MnCoNiTl (F-43m) / GGA-PBEsol (remark: without LO-TO splitting) / highest-frequency Γ mode without LO–TO splitting: 226 1/cm
TiNbGaC (P$\bar{3}$m1) / SCAN+rVV10 / N(E) within ~0.2 eV of E$_F$: 0.318 states/eV per atom
CaScZn4 (Pmmm), +2% biaxial strain in the (001) plane / vdW-DF2 / mean atomic volume: 21.2 Å³ per atom
TiIr$_2$In (P4/mmm) / GGA-PBEsol / N(E) within ~0.2 eV of E$_F$: 0.520 states/eV per atom / average v$_F$: 3.911 10⁵ m/s / G$_H$: 92.53 GPa / Young's modulus E in the Hill approximation: 244.6 GPa / second-order elastic constant C$_{11}$: 314.2 GPa / second-order elastic constant C$_{12}$: 181.5 GPa
HgZn4SSe4 (R3m) / GGA-PBEsol / mean atomic volume: 22.9 Å³ per atom
CaSn$_2$ (Cmcm) / GGA-PBEsol / E$_{form}$: -0.49 eV/atom
Zn$_2$SeTe (I$\bar{4}$2d) / r2SCAN+D4 (remark: doubtful: it includes the strain energy of another functional's geometry) / E$_{form}$: -0.68 eV/atom
TiCrNiAl (F$\bar{4}$3m), [001] axis strained uniaxially by +1.2% / MACE-MPA-0 (machine-learned potential) (remark: without LO-TO splitting) / highest-frequency Γ mode without LO–TO splitting: 300 1/cm
lanthanum dibromide (R3m), +2.4% isotropic strain within the (0001) plane / vdW-DF-cx / average v$_F$: 1.102 10⁵ m/s / E$_{strained}$ − E$_{unstrained}$: 6.649 meV atom⁻¹ / average in-plane normal stress (+ tensile, − compressive): 1.228 GPa
ScAlN$_2$ (P4/mmm), at 2 GPa / HSE / computed E$_g$^dir: 1.791 eV
Ba3SrH4N4 (Imm2) / r²SCAN / hole eff. mass (directional harmonic avg.): 0.864 m_0 / frequency of the highest optical mode at Γ in the computed cell: 3246 1/cm / E$_{mix}$ (ref. SrHN and BaHN, both Cmcm): 11.44 meV atom⁻¹
YInSb2S8 (C2/m) / SevenNet-l3i5+D3(BJ) (machine-learned potential) (remark: doubtful: it relaxed to a cell whose proportions differ from the given one's by over 8%) / mean atomic volume: 22.0 Å³ per atom